Computed values

formula, space group, functional, net moment [μB/atom]
Co6P4Sc, No. 187, r²SCAN, 0.00